substrate-free HfO₂ film 6 cation layers thick, cut parallel to the (101) plane of the tetragonal P42/nmc crystal, planes indexed in a 3.6 Å × 3.6 Å × 5.2 Å cell, no surface passivation, 2 substitutional Lu (Hf site, top cation layer) and 1 vacant O site per 45 Å² cell by LDA on r²SCAN+rVV10 geometries (remark: the same calculation in r2SCAN+rVV10 missed its lab check; the doped film is only metastable; includes the doped film's leaving its phase with the dopants in the middle) → E_seg(Lu) vs. slab center, negative means segregation is favored -0.016 eV per Lu